{"compound": "Li2SrCa2O4", "space_group": "R-3m", "method": "r2SCAN meta-GGA", "density [g/cm³]": 3.57, "energy above competing phases [meV/atom]": 36, "cohesive energy [eV/atom]": 4.99}
{"compound": "LiCu3S2", "space_group": "C2/m", "system": "spin-paired calculation", "method": "r²SCAN+rVV10", "density [g/cm³]": 4.72, "cohesive energy [eV/atom]": 3.87}
{"compound": "cotunnite lead(II) chloride", "method": "DFT (PBE)", "density [g/cm³]": 5.46, "cohesive energy [eV/atom]": 3.13, "expt.": "density 5.98 g/cm³ (cotunnite), cohesive energy 797.8 kJ/mol, or 2.756 eV per atom (298 K)"}
{"compound": "NiTa2S6", "space_group": "C2/m", "method": "r2SCAN meta-GGA", "density [g/cm³]": 5.63, "energy above competing phases [meV/atom]": -7, "cohesive energy [eV/atom]": 5.23, "states at Fermi level [per eV per atom]": 0.13}
{"compound": "V2H (divanadium hydride)", "space_group": "P3221", "method": "r2SCAN meta-GGA", "density [g/cm³]": 5.88, "cohesive energy [eV/atom]": 4.05, "states at Fermi level [per eV per atom]": 0.88}
{"compound": "KCo2F6", "space_group": "F-43m", "method": "r²SCAN+U", "density [g/cm³]": 3.66, "energy above competing phases [meV/atom]": 35}
{"compound": "rock-salt cobalt monoxide", "method": "r²SCAN+U+rVV10", "density [g/cm³]": 6.50, "energy above competing phases [meV/atom]": -84, "expt.": "density 6.44 g/cm³ (single crystal, 298 K)"}
{"compound": "Cs4CuO4", "space_group": "P-421c", "method": "r2SCAN meta-GGA", "density [g/cm³]": 4.75, "energy above competing phases [meV/atom]": 130, "cohesive energy [eV/atom]": 3.02}
{"compound": "ScAlF6", "space_group": "Fm-3m", "method": "r2SCAN meta-GGA", "density [g/cm³]": 2.78, "energy above competing phases [meV/atom]": -2, "cohesive energy [eV/atom]": 5.68}
{"compound": "ZrPH", "space_group": "P-6m2", "method": "r²SCAN+rVV10", "density [g/cm³]": 5.30, "energy above competing phases [meV/atom]": -139, "cohesive energy [eV/atom]": 5.14, "states at Fermi level [per eV per atom]": 0.00}
{"compound": "Rb2Te3", "space_group": "Pmmn", "method": "r2SCAN meta-GGA", "density [g/cm³]": 4.50, "energy above competing phases [meV/atom]": 7, "cohesive energy [eV/atom]": 2.53}
{"compound": "Pb2SiO4 (lead orthosilicate)", "space_group": "P21", "method": "DFT (PBE)", "density [g/cm³]": 5.87, "energy above competing phases [meV/atom]": 25, "cohesive energy [eV/atom]": 5.12, "expt.": "Pb2SiO4 (phase not stated): density 7.6 g/cm³"}
{"compound": "Ba4Sr2Bi2O11", "space_group": "P1", "method": "r2SCAN meta-GGA", "density [g/cm³]": 6.50, "energy above competing phases [meV/atom]": -9, "cohesive energy [eV/atom]": 4.82}
{"compound": "HAsOBr2", "space_group": "P-1", "method": "rev-vdW-DF2", "density [g/cm³]": 3.56}
{"compound": "MnGeTe2", "space_group": "P4/nmm", "method": "r²SCAN+rVV10", "density [g/cm³]": 5.61, "energy above competing phases [meV/atom]": 35, "cohesive energy [eV/atom]": 3.41}
{"compound": "MnCuP", "space_group": "P4/nmm", "method": "r2SCAN meta-GGA", "density [g/cm³]": 5.68}
{"compound": "iodide of Millon's base (Hg2NI)", "method": "r²SCAN+D4", "density [g/cm³]": 7.95, "energy above competing phases [meV/atom]": 377}
{"compound": "LiGeCl3", "space_group": "P63", "method": "rev-vdW-DF2", "density [g/cm³]": 2.66, "energy above competing phases [meV/atom]": 22}
{"compound": "Cu2O3", "space_group": "R-3c", "method": "DFT (PBE)", "density [g/cm³]": 5.95, "energy above competing phases [meV/atom]": 120, "cohesive energy [eV/atom]": 3.64, "states at Fermi level [per eV per atom]": 0.42}
{"compound": "YRuGe", "space_group": "P4/nmm", "method": "DFT (PBE)", "density [g/cm³]": 7.24, "cohesive energy [eV/atom]": 5.59, "states at Fermi level [per eV per atom]": 0.71}
{"compound": "ScMnCo2Ge2", "space_group": "Pmn21", "method": "r2SCAN meta-GGA", "density [g/cm³]": 6.93, "energy above competing phases [meV/atom]": 44, "cohesive energy [eV/atom]": 4.50, "states at Fermi level [per eV per atom]": 0.20}
{"compound": "PdAs2 (palladium diarsenide)", "space_group": "Pa-3", "method": "r2SCAN meta-GGA", "density [g/cm³]": 7.77, "energy above competing phases [meV/atom]": -102, "cohesive energy [eV/atom]": 3.63, "states at Fermi level [per eV per atom]": 0.15, "expt.": "density 7.93 g/cm³ (pyrite, single crystal, calculated from the measured unit cell)"}
{"compound": "Mn2O3 (manganese sesquioxide)", "space_group": "I4/m", "method": "r2SCAN meta-GGA", "density [g/cm³]": 4.30, "energy above competing phases [meV/atom]": 161, "cohesive energy [eV/atom]": 4.91, "expt.": "Mn2O3 (Ia-3): cohesive energy 2267.9 kJ/mol (enthalpy of atomisation at 298 K); Mn2O3 (phase not stated): density 5 g/cm³"}
{"compound": "ZnFe2CrO6", "space_group": "R3", "method": "r²SCAN+U", "density [g/cm³]": 5.40, "energy above competing phases [meV/atom]": 66}